Computed values

At the DFT-PBE level, ordered Mg₀.₂₅Cd₀.₂₅Hg₀.₂₅Zn₀.₂₅S [P3] (remark: doubtful: it includes the strain energy of another functional's geometry) shows a formation energy referenced to the P3m1 phases of MgCd₂ZnS₄ and MgHg₂ZnS₄ of 0.062 meV atom⁻¹.